DFT results

Calculations on benzoic acid adsorbed on non-crystalline SiO2 with 4.1 surface OH groups per square nanometer (A = 1.45 nm² per cell) with r²SCAN+rVV10 (remark: one patch of a glass that a learned potential made; the slab has a lower form) yield a closest approach of the molecule's O to any surface H atom of 1.66 Å, a closest approach of the molecule's H to any surface O atom of 1.86 Å and a net molecular charge in the adsorbed state (Bader partitioning) of 0.05 e. With r²SCAN+rVV10, we obtain for tris(acetylacetonato)ruthenium adsorbed on amorphous Si3N4 film surface with NH2 and NH site densities of 4.3 and 4.3 nm⁻², respectively (A = 2.33 nm² per cell) (remark: one patch of a glass that a learned potential made; the slab has a lower form) a closest approach of the molecule's O to any surface H atom of 2.14 Å and a net molecular charge in the adsorbed state (Bader partitioning) of -0.03 e. Calculations on butanal adsorbed on TiN(111) capped by 1 ML O in the next-layer N positions, with one in three O bearing H (A = 0.93 nm² per cell) with r²SCAN+rVV10 yield a closest approach of the molecule's O to any surface H atom of 1.72 Å and a net molecular charge in the adsorbed state (Bader partitioning) of 0.02 e. With r²SCAN+rVV10, we obtain for bis(acetylacetonato)dicarbonylruthenium adsorbed on non-crystalline Ta2O5 with 4.7 surface OH groups per square nanometer (A = 1.27 nm² per cell) (remark: crowded by its periodic images; one patch of a glass that a learned potential made; the slab has a lower form) a closest approach of the molecule's O to any surface H atom of 1.74 Å and a net molecular charge in the adsorbed state (Bader partitioning) of 0.08 e. Calculations on Mo(CO)6 adsorbed on a full inhibitor layer of methanethiol (bound by MeSH + OH* → CH3S* + H2O; 4.5 per nm²) on non-crystalline Al2O3 with 7.2 surface OH groups per square nanometer (A = 1.11 nm² per cell) with r²SCAN+rVV10 (remark: one patch of a glass that a learned potential made; the slab has a lower form) yield a closest approach of the molecule's O to any surface H atom of 2.31 Å, a Mo height of the precursor above the pristine layer's top heavy atom of 1.3 Å and a net molecular charge in the adsorbed state (Bader partitioning) of -0.05 e. Calculations on dicarbonyl(cyclopentadienyl)(ethyl)ruthenium adsorbed on NH2/NH3-terminated AlN(0001), with NH2 on 3/4 and NH3 on 1/4 of the topmost Al atoms (A = 1.00 nm² per cell) with r²SCAN+rVV10 (remark: the polar slab has an unscreened field) yield a closest approach of the molecule's O to any surface H atom of 2.48 Å and a net molecular charge in the adsorbed state (Bader partitioning) of -0.03 e. Calculations on tricarbonyl(2,3-dimethylbutadiene)ruthenium adsorbed on native oxide of molybdenum, modeled as amorphous MoO3 with 4.1 OH per nm² (A = 1.46 nm² per cell) with r²SCAN+rVV10 (remark: an electron probably moves on adsorption; one patch of a glass that a learned potential made) yield a closest approach of the molecule's O to any surface H atom of 1.97 Å and a net molecular charge in the adsorbed state (Bader partitioning) of 0.14 e.